According to DFT-PBEsol, Ru substituting for Fe in Mg2Fe3P (R-3m) (1 in 12) (remark: not the ground state) has an electronic density of states near the Fermi level (within about 0.4 eV) of 0.763 states/eV per atom, a spin polarisation near the Fermi level of -32.46 %, a net spin magnetic moment per cell of 17.88 μB and a highest spin moment of any atom of 1.704 μB.

At the hybrid DFT (HSE06) level, the Pd_Cu defect (4-fold site) in orthorhombic La2Cu3AuAs4 (C222, No. 21) (1 of 9 replaced) shows an electronic density of states near the Fermi level (within about 0.4 eV) of 0.138 states/eV per atom.

At the AM05 level, the v_Ag^0 defect in rhombohedral Sc4AuAg2In (R-3m, No. 166) (simulation box of 32 atoms) shows an electronic density of states near the Fermi level (within about 0.4 eV) of 0.957 states/eV per atom.

According to r2SCAN+D3(BJ), the v_Mo^0 defect (next to 2 S and 4 Se) in orthorhombic Mo3ReS6Se2 (Pmm2, No. 25) (simulation box of 24 atoms) has an electronic density of states near the Fermi level (within about 0.4 eV) of 0.544 states/eV per atom.

According to DFT (r2SCAN), the La_Sr defect in rhombohedral SrTi4O8 (R-3m, No. 166) (1 of 4 replaced) has an electronic density of states near the Fermi level (within about 0.4 eV) of 0.554 states/eV per atom.

According to DFT (LDA), Zr substituting for Ca in CaAg2 (Imma) (1 in 8) has an electronic density of states near the Fermi level (within about 0.4 eV) of 0.540 states/eV per atom.

According to optB88-vdW, the Ge_Pt^0 defect (site 2 of 2) in monoclinic Ba2Pt6SnGe (C2/m, No. 12) (simulation box of 30 atoms) has an electronic density of states near the Fermi level (within about 0.4 eV) of 0.404 states/eV per atom.

At the SOGGA level, the Ti_Y defect (site 3 of 3) in trigonal MgY2Zn3 (P-3m1, No. 164) (1 of 12 replaced) shows an electronic density of states near the Fermi level (within about 0.4 eV) of 0.542 states/eV per atom.

According to DFT (LDA), the Mg_Pd^0 defect in tetragonal Mg5Pd (P4/mmm, No. 123) (simulation box of 24 atoms) has an electronic density of states near the Fermi level (within about 0.4 eV) of 0.401 states/eV per atom.

At the AM05 level, monoclinic Ti4MoAl3 (Cm, No. 8) shows an electronic density of states near the Fermi level (within about 0.4 eV) of 0.868 states/eV per atom.

At the HSE03 level, the Rh_Co defect in inverse Heusler Fe2CoSi (1 of 8 replaced) (remark: doubtful: the cells may be in different spin or electronic states, so their differences needn't come from the stated change) shows an electronic density of states near the Fermi level (within about 0.4 eV) of 0.360 states/eV per atom, a spin polarisation near the Fermi level of -27.42 % and a net spin magnetic moment per cell of 49.27 μB.

At the hybrid DFT (HSE06) level, the v_Pd^0 defect (site 2 of 4) in triclinic Pd5Bi2 (P-1, No. 2) (simulation box of 28 atoms) shows an electronic density of states near the Fermi level (within about 0.4 eV) of 0.370 states/eV per atom.

At the DFT-PBEsol level, K substituting for Ba (site 2 of 2) in Ba4TiRu3O12 (R-3m) (1 in 8) shows an electronic density of states near the Fermi level (within about 0.4 eV) of 0.458 states/eV per atom, a spin polarisation near the Fermi level of -6.45 %, a net spin magnetic moment per cell of 4.8 μB and a highest spin moment of any atom of 0.692 μB.

According to DFT-PBEsol, the v_Sr^0 defect in rhombohedral SrNiCu2 (R3m, No. 160) (simulation box of 32 atoms) has an electronic density of states near the Fermi level (within about 0.4 eV) of 0.515 states/eV per atom.

At the DFT-PBEsol level, hexagonal Ba2Sr3Ga5Sn (P-6m2, No. 187) (remark: doubtful) shows an electronic density of states near the Fermi level (within about 0.4 eV) of 0.353 states/eV per atom.

At the r2SCAN+D3(BJ) level, the I_S defect (site 4 of 7) in trigonal TaW3S7Te (P3m1, No. 156) (1 of 28 replaced) shows an electronic density of states near the Fermi level (within about 0.4 eV) of 0.275 states/eV per atom.

At the AM05 level, cubic Ti4As3 (I-43d, No. 220) shows an electronic density of states near the Fermi level (within about 0.4 eV) of 0.814 states/eV per atom.

According to HSE06+D3(BJ), hexagonal TaNb2WS8 (P-6m2, No. 187) has an electronic density of states near the Fermi level (within about 0.4 eV) of 0.433 states/eV per atom.

According to DFT (r2SCAN), the v_La^0 defect in tetragonal LaRhGa5 (P4/mmm, No. 123) (simulation box of 28 atoms) has an electronic density of states near the Fermi level (within about 0.4 eV) of 0.361 states/eV per atom.

According to DFT (r2SCAN), the Al_i^0 defect in tetragonal La2Rh4AlGe3 (P-4m2, No. 115) (simulation box of 30 atoms) has an electronic density of states near the Fermi level (within about 0.4 eV) of 0.494 states/eV per atom.

At the hybrid DFT (HSE06) level, rhombohedral BaSrPdAl (R3m, No. 160) shows an electronic density of states near the Fermi level (within about 0.4 eV) of 0.753 states/eV per atom.

According to HSE03, trigonal Zr9Mo3PdRh5 (P-31m, No. 162) (middle dopant pair) has an electronic density of states near the Fermi level (within about 0.4 eV) of 0.472 states/eV per atom.

At the DFT (LDA) level, Hf substituting for Nb in NbAu2 (P6/mmm) (1 in 9) shows an electronic density of states near the Fermi level (within about 0.4 eV) of 0.364 states/eV per atom.

At the r2SCAN+rVV10 level, C substituting for N (next to 2 Nb, 1 Ti and 3 W) in TiNbW2N4 (Amm2) (1 in 12) shows an electronic density of states near the Fermi level (within about 0.4 eV) of 0.178 states/eV per atom.